Calculated properties

RPBE//r²SCAN+rVV10 predicts that the reaction Mg-O-H* + InMe3 → Mg-O-InMe2* + CH4 (next cycle's ligand exchange; following O-H* + MgCp2 → O-Mg(C5H5)* + CpH and then O-Mg(C5H5)* + H2O → O-Mg(OH)* + CpH; the grafted Mg is bonded to two O and one OH of the surface) on α-cristobalite SiO2(101) at a hydroxyl coverage of 4.9 nm⁻² (one OH per silanol Si) (calculated in a cell of 1.63 square nanometers) (remark: not checked against measurements; the reference surface relaxed to a lower form; the starting fragment isn't quite the equation's) has a ΔE_ads of the pre-reaction complex (negative when bound) of -0.18 eV, a reaction energy from separated reactants to separated products of -1.67 eV, a net energy change for adsorption plus surface reaction, starting from separated reactants and excluding product desorption of -1.59 eV and an E_des of the gas-phase product of -0.08 eV.